Computed values

the AlGaPAs (11-20) surface in P3m1, trigonal (9.8 Å film) was studied in LDA (remark: doubtful: it includes the strain energy of another functional's geometry), where its surface energy equals 0.83 J/m2.
the Pd2ThSi2 (1 0 0) surface in I4/mmm, tetragonal (8.4 Å film) was studied in PET-OMat-S (machine-learned potential), where its surface energy equals 1.47 J/m2.
the ordered Sr0.5Ca0.5Br2 (11-20) surface in R-3m, rhombohedral (7.8 Å film) was studied in PET-MAD-S 1.6 (machine-learned potential), where its surface energy equals 0.30 J/m2.
the AgIrTe4 (0 1 0) surface in P21/c, monoclinic (6.6 Å film) was studied in PBEsol, where its surface energy equals 0.46 J/m2.
Within PBE, the (001) surface of CrB in Cmcm (7.3 Å film) (remark: doubtful) is found to have a surface energy of 3.98 J/m2.
Within PBEsol, the (001) surface of HfGe2 in Cmcm (3.8 Å film) is found to have a surface energy of 1.46 J/m2.
Within PBEsol, the CdNa (0 1 0) surface in Pmmn, orthorhombic (13.1 Å film) is found to have a surface energy of 0.29 J/m2.
Within PET-OMAD-S (machine-learned potential), the CoMo2S4 (1 0 0) surface in C2/m, monoclinic (5.6 Å film) is found to have a surface energy of 2.67 J/m2.
Within r²SCAN, the (11-20) surface of Ga2PSb in P3m1 (8.1 Å film) is found to have a surface energy of 0.45 J/m2.
the alpha-PbO2-type germanium(IV) oxide (1 0 0) surface in Pbcn, orthorhombic (4.3 Å film) was studied in PBEsol, where its surface energy equals 1.49 J/m2.
Within PET-OMat-S (machine-learned potential), the Al2CuCo (1 1 0) surface in P4/mmm, tetragonal (10.1 Å film) is found to have a surface energy of 1.54 J/m2.
Within RPBE, the Cr2VO6 (0 0 1) surface in P42/mnm, tetragonal (12.8 Å film) (remark: doubtful: it includes the strain energy of another functional's geometry) is found to have a surface energy of 1.12 J/m2.
the NiAs-type chromium monoantimonide (11-20) surface in P63/mmc, hexagonal (6.0 Å film) was studied in PBE, where its surface energy equals 1.07 J/m2.
Within SevenNet-0 (machine-learned potential), the B20 chromium monosilicide (0 0 1) surface (9.1 Å film) is found to have a surface energy of 1.80 J/m2.
Within r²SCAN, the AgCo (11-20) surface in P-6m2, hexagonal (5.3 Å film) (remark: doubtful: it includes the strain energy of another functional's geometry) is found to have a surface energy of 1.36 J/m2.
the double perovskite TaLa2LiO6 (0 1 0) surface (8.6 Å film) was studied in vdW-DF-cx (remark: doubtful: it includes the strain energy of another functional's geometry), where its surface energy equals 1.43 J/m2.
the PdTiSi2 (0 1 0) surface in Pmc21, orthorhombic (14.3 Å film) was studied in r²SCAN, where its surface energy equals 1.39 J/m2.
Within PBEsol, the CuNi (1 1 0) surface in P4/nmm, tetragonal (3.5 Å film) is found to have a surface energy of 2.23 J/m2.
The (10-10) surface of ZrTa2C3 in P-3m1 (5.5 Å film) was studied in PBE (remark: doubtful: it includes the strain energy of another functional's geometry), where its surface energy equals 3.65 J/m2.
Within LAK, the (10-11) facet of TiO2 (titanium(IV) oxide) in P6222, hexagonal (3.9 Å film) (remark: doubtful: it includes the strain energy of another functional's geometry) is found to have a surface energy of 0.62 J/m2. Experiment gives TiO2 (rutile, P42/mnm) a mean surface energy of 2.2 J/m² (anhydrous surface).
the PtIrGe2 (0 1 0) surface in Pmc21, orthorhombic (12.6 Å film) was studied in PET-MAD-S 1.6 (machine-learned potential), where its surface energy equals 1.80 J/m2.
The (1 1 1) facet of LaB6 (lanthanum hexaboride) in Pm-3m, cubic (9.5 Å film) was studied in PBEsol, where its surface energy equals 1.78 J/m2.
Within PET-OMAD-S (machine-learned potential), the rock-salt scandium monocarbide (0 0 1) surface (18.5 Å film) is found to have a surface energy of 1.38 J/m2.
Within WC, the half-Heusler FeTaSb (1 1 0) surface (6.3 Å film) (remark: doubtful: it includes the strain energy of another functional's geometry) is found to have a surface energy of 2.42 J/m2.